Computed values

[r2SCAN] Np₂AsN₂ in P3̄m1: quadrupole coupling size (N) = 0.061 MHz, highest NQR line (N) = 0.054 MHz
[r2SCAN] MgK₄H₆ in P4/mnc: quadrupole coupling size (Mg) = 7.78 MHz, highest NQR line (Mg) = 2.33 MHz
[r2SCAN] CrPd2Au6 in C2/m: quadrupole coupling size (Pd) = 36.8 MHz, highest NQR line (Pd) = 11.0 MHz
[r2SCAN] ZnLiFrS₂ in I4̄m2: quadrupole coupling size (S) = 12.9 MHz, highest NQR line (S) = 7.11 MHz
[r2SCAN+rVV10] SiSeS in P21/c: quadrupole coupling size (S) = 21.6 MHz, highest NQR line (S) = 11.5 MHz
[r2SCAN+rVV10] HfMgBa₂Se₅ in Cmc2₁: quadrupole coupling size (Hf) = 1501 MHz, highest NQR line (Hf) = 315 MHz
[r2SCAN+rVV10] C₉H₁₁NO₅S in P2₁: quadrupole coupling size (S) = 3.65 MHz, highest NQR line (S) = 1.94 MHz
[r2SCAN] InZr₄N in P2/m: quadrupole coupling size (N) = 0.874 MHz, highest NQR line (N) = 0.704 MHz
[r2SCAN+U] Ta₂TiBa₃O₉ in P1̄: quadrupole coupling size (Ta) = 169 MHz, highest NQR line (Ta) = 34.1 MHz
[r2SCAN] Zr6RuO in P-1: quadrupole coupling size (O) = 1.03 MHz, highest NQR line (O) = 0.280 MHz
[r2SCAN] RuScBa₂O₆ in Fm3̄m: quadrupole coupling size (Sc) = 0.949 MHz, highest NQR line (Sc) = 0.203 MHz, field gradient Vzz (Ru) = -0.025 ×10²¹ V/m², field gradient's asymmetry (Ru) = 0.00, quadrupole coupling size (Ru) = 0.279 MHz, highest NQR line (Ru) = 0.084 MHz
[r2SCAN] Pt₁₄MnTa in P4/mmm: quadrupole coupling size (Mn) = 3.80 MHz, highest NQR line (Mn) = 1.14 MHz